First-principles data

compound  space group  case  theory  atomic volume [Å^3/atom]
MgHg₅Se₄Te₂  P3m1  -  DFT-r2SCAN  31.0
ThTeF₂  Pmmn  -1.6% uniaxial strain parallel to [001]  DFT-PBEsol  18.8